PBEsol, from the Fermi surface gives Re5RuAl7 (P4/nmm) an average plasma frequency of 1.35 eV.

r²SCAN, from the Fermi surface gives β-MnNi an average plasma frequency of 6.35 eV.

r²SCAN, from the Fermi surface predicts that ThCr2Si2-type SmCo2Si2 has an average plasma frequency of 4.07 eV.

r²SCAN, from the Fermi surface gives Fe2Co (I4/mmm) an average plasma frequency of 6.76 eV.

r²SCAN, from the Fermi surface predicts that NbRh (P4/mmm) has an average plasma frequency of 7.68 eV.

r²SCAN, from the Fermi surface predicts that TiTaAl2 (I4/mmm) has an average plasma frequency of 5.04 eV.

r²SCAN, from the Fermi surface gives Ti2FeCo5 (P4/mmm) an average plasma frequency of 3.88 eV.

r²SCAN, from the Fermi surface gives ScNi (Pm-3m) an average plasma frequency of 6.58 eV.

r²SCAN, from the Fermi surface predicts that NiSbAs (P2_13) has an average plasma frequency of 2.32 eV.

r²SCAN, from the Fermi surface predicts that Zr4Si5Se (Cmcm) has an average plasma frequency of 2.76 eV.

r²SCAN, from the Fermi surface predicts that CaCu5-type LaNi5 has an average plasma frequency of 3.95 eV.

r²SCAN, from the Fermi surface gives CsCl-type ScIr an average plasma frequency of 3.57 eV.